Formula; Symmetry; System; Functional; Remark; Result; measured
Al (aluminium); -; -; rVV10; -; bulk modulus K 79 GPa; bulk modulus = 70 GPa (typical value)
Ti2PtAl5; P2; -; DFT-r2SCAN; -; density of states within about 0.2 eV of the Fermi energy 0.521 states/eV per atom; -
SbGa2AlP4; P-4m2, No. 115; -; DFT-PBEsol; -; "ρ_calc 3.828 g/cm^3; average nearest-neighbor distance 2.404 Å; a 3.885 Å; lattice constant c 11.84 Å; avg. NN distance at the Sb site (4 neighbors) 2.704 Å"; -
GeTe (germanium(II) telluride); P63/mmc, No. 194; -; optB86b-vdW; doubtful: the gap is so narrow that the bands may be inverted; hole eff. mass (directional harmonic avg.) 0.068 m₀; GeTe (R3m): hole mass = 0.3 m_e (2e+20 carriers per cm³, density-of-states)
TiSiO4 (titanium orthosilicate); Cmmm, No. 65; -; WC; -; lowest zone-centre optic mode frequency (negative when imaginary) 118.2 cm⁻¹; -
SrFCl; P4/nmm, No. 129; in the unit cell of SrFBr; DFT-HSE06; -; computed E_g^dir 6.767 eV; -
InGa2AlO6; Cm, No. 8; (010) biaxial strain, ε = +0.75%; DFT-PBEsol; -; "strain energy 1.063 meV/atom; half-trace of the in-plane stress tensor (compression negative) 2.376 GPa"; -
NbTi3O8; P2/m, No. 10; -; SevenNet-l3i5 (machine-learned potential); -; relative energy E_rel (reference: C2/m structure) -0.40 meV/atom; -
kyanite (Al2SiO5); P-1, No. 2; P = 4.5 GPa; HSEsol; -; computed bandgap 7.9 eV; Al2SiO5 (kyanite, P-1) at ambient pressure: band gap = 9.4 eV (300 K, normal-incidence specular reflectance)
In3Ga5Sb8; Pm, No. 6; -; PET-OMAD-S (machine-learned potential); -; "arithmetic mean of the Voigt and Reuss shear moduli 23.17 GPa; Hill-averaged Young's modulus 59.16 GPa"; -
Pb2BiNbO6; Pmm2, No. 25; in the unit cell of Ba2BiNbO6; revTPSS; -; electron effective mass m* 0.46 m₀; -
ZrCo6Ge6; P6/mmm, No. 191; -; PW91; -; density of states within about 0.4 eV of the Fermi energy 0.759 states/eV per atom; -